Computed values

Crystal & Case & Method & Remark & log10 of net reaction events per site per second at 150 °C, disregarding competing reactions & log10 of net reaction events per site per second at 250 °C, disregarding competing reactions & log10 of net reaction events per site per second at 350 °C, disregarding competing reactions \\
\hline
a-SiO$_2$ with an OH site density of 4.1 sites/nm² & reaction [C2H3O2]* + HfI4 → I* + [C2H3O2]HfI3 at a full inhibitor layer of acetic acid (bound by AcOH + OH* → C2H3O2* + H2O; 3.4 per nm²), less one molecule per cell,, 1.45 nm² surface unit cell, gas-phase pressure of 10 Pa & transition-state theory on rev-vdW-DF2//r²SCAN+rVV10 & not checked against measurements; one patch of a glass that a learned potential made; the slab has a lower form; with estimated vibrations & -7.2 & -6.0 & -5.2 \\
amorphous Si$_3$N$_4$ surface with 4.3 NH$_2$ nm⁻² and 4.3 NH nm⁻² & reaction N-H* + HfCl4 → N-HfCl3* + HCl at a full inhibitor layer of dichlorodimethylsilane (bound by SiMe2Cl2 + H* → SiC2H6Cl* + HCl; 2.6 per nm²), 1.16 nm² surface unit cell, gas-phase pressure of 10 Pa & transition-state theory on HSE06-D3(BJ)//r²SCAN+rVV10 & not checked against measurements; its edge-sharing tetrahedra may be unusually reactive; one patch of a glass that a learned potential made; the slab has a lower form; with estimated vibrations & -7.4 & -6.5 & -5.8 \\